Ti<sub>2</sub>AlSi [P4/mmm, no. 123]
functional: r2SCAN meta-GGA
cell volume per atom: 15.0 Å3/atom

WTi2SiC4 [P3m1]
functional: r2SCAN meta-GGA
formation energy from the elements: -0.08 eV atom⁻¹

ordered Cd<sub>0.25</sub>Hg<sub>0.25</sub>Zn<sub>0.5</sub>Te [I-4, no. 82]
functional: HISS
theoretical E<sub>g</sub>: 1.68 eV

NbSnSSe<sub>3</sub> [P3m1, no. 156]
functional: r2SCAN+D3(BJ)
cell volume per atom: 23.4 Å3/atom

Li<sub>2</sub>CoSnS<sub>4</sub> [I-42m, no. 121]
functional: GGA-PBEsol
bulk elastic modulus: 46 GPa

MgGeN<sub>2</sub> [I-42d, no. 122]
functional: GGA-PBEsol
electron band mass: 0.23 mₑ

Ru2WNbTa2 [Cmmm]
functional: optB88-vdW
mean density of states in a window of roughly ±0.2 eV centred on E<sub>F</sub>: 0.736 states/eV per atom

Ti<sub>4</sub>InC<sub>2</sub>As [P-6m2, no. 187]
functional: HSE12s
cell volume per atom: 13.9 Å3/atom

Ca<sub>5</sub>VO<sub>6</sub> [C2/m, no. 12], uniaxially strained by +2% along [010]
functional: MVS
remark: not the ground state
largest single-site spin moment (m<sub>max</sub>): 2.598 Bohr magnetons

MgAg<sub>2</sub>SnS<sub>4</sub> [P-42m, no. 111]
functional: HSE06 hybrid DFT
theoretical minimum direct energy gap: 1.630 eV

TaNb<sub>2</sub>W<sub>2</sub>Mo [Amm2, no. 38]
functional: PET-OMAD-S (machine-learned potential)
lowest zone-centre optic mode frequency (negative when imaginary): 112.9 1/cm

Hf<sub>3</sub>TiCN<sub>3</sub> [I4mm, no. 107]
functional: GGA-PBEsol
remark: without LO-TO splitting
maximum zone-center phonon frequency (no LO-TO splitting): 643 1/cm